Formula	System	Method	Remark	Result
one Cl atom replacing one O atom in a-InGaZnO4 cooled at a rate of 270 K ps⁻¹	at an O site originally bonded to Ga at 1.84 Å, Zn at 2.05 Å, In at 2.14 Å, Zn at 2.18 Å	DFT-HSE06	a learned potential made the glass; not checked against measurements; one site in one model	ΔE_rxn of O vacancy filling (½Cl2 reference, charge 0 → +1, EF = EC, negative when favored) -1.33 eV; ΔE_rxn of O vacancy filling (½Cl2 reference, charge +2 → +1, EF = EC, negative when favored) -2.52 eV
N_O in amorphous In-Ga-Zn-O (In:Ga:Zn = 1:2:1)	at an O site originally bonded to Ga at 1.85 Å, Ga at 1.86 Å, In at 2.22 Å	DFT-r2SCAN	a learned potential made the glass; not checked against measurements, and a related check on crystals missed; one site in one model; includes a lasting rearrangement of the glass	ΔE_rxn of O vacancy filling (½N2 reference, charge 0 → -1, EF = EC, negative when favored) -0.12 eV; ΔE_rxn of O vacancy filling (½N2 reference, charge +2 → -1, EF = EC, negative when favored) 0.98 eV
N on O's site in amorphous In-Zn oxide (In:Zn = 2:1)	at an O site originally bonded to In at 2.13 Å, In at 2.17 Å, In at 2.18 Å, In at 2.24 Å	DFT-HSE06	a learned potential made the glass; not checked against measurements, and a related check on crystals missed; one site in one model	ΔE_rxn of O vacancy filling (½N2 reference, charge +2 → -1, EF = EC, negative when favored) 2.78 eV
F_O in amorphous In-Ga-Zn-O (In:Ga:Zn = 2:1:2)	at an O site originally bonded to Ga at 1.90 Å, Zn at 2.05 Å, Zn at 2.05 Å, Zn at 2.05 Å	DFT-r2SCAN	a learned potential made the glass; not checked against measurements; one site in one model	ΔE_rxn of O vacancy filling (½F2 reference, charge 0 → +1, EF = EC, negative when favored) -5.47 eV; ΔE_rxn of O vacancy filling (½F2 reference, charge +2 → +1, EF = EC, negative when favored) -4.26 eV
N_O in amorphous In-Ga-Zn-O (In:Ga:Zn = 4:2:3)	at an O site originally bonded to Ga at 1.88 Å, Zn at 2.05 Å, Zn at 2.06 Å, In at 2.41 Å	DD-PBE0	a learned potential made the glass; not checked against measurements, and a related check on crystals missed; one site in one model	ΔE_rxn of O vacancy filling (½N2 reference, charge 0 → -1, EF = EC, negative when favored) -1.06 eV; ΔE_rxn of O vacancy filling (½N2 reference, charge +2 → -1, EF = EC, negative when favored) -2.23 eV
F_O in amorphous In-Ga-Zn-O (In:Ga:Zn = 5:1:3)	at an O site originally bonded to Ga at 1.88 Å, In at 2.16 Å, In at 2.18 Å, In at 2.23 Å	DFT-HSE06	a learned potential made the glass; not checked against measurements; one site in one model	ΔE_rxn of O vacancy filling (½F2 reference, charge 0 → +1, EF = EC, negative when favored) -4.66 eV; ΔE_rxn of O vacancy filling (½F2 reference, charge +2 → +1, EF = EC, negative when favored) -3.83 eV
Cl_O in amorphous In-Zn oxide (In:Zn = 1:5)	at an O site originally bonded to Zn at 1.98 Å, Zn at 2.01 Å, In at 2.16 Å, In at 2.23 Å	DFT-HSE06	a learned potential made the glass; not checked against measurements; one site in one model	ΔE_rxn of O vacancy filling (½Cl2 reference, charge 0 → +1, EF = EC, negative when favored) -2.34 eV; ΔE_rxn of O vacancy filling (½Cl2 reference, charge +2 → +1, EF = EC, negative when favored) -2.44 eV
N on O's site in amorphous In-Ga-Zn oxide (In:Ga:Zn = 3:1:2)	at an O site originally bonded to In at 2.10 Å, In at 2.18 Å, In at 2.21 Å, In at 2.27 Å	DFT-HSE06	a learned potential made the glass; not checked against measurements, and a related check on crystals missed; one site in one model	ΔE_rxn of O vacancy filling (½N2 reference, charge 0 → -1, EF = EC, negative when favored) 0.40 eV; ΔE_rxn of O vacancy filling (½N2 reference, charge +2 → -1, EF = EC, negative when favored) 0.78 eV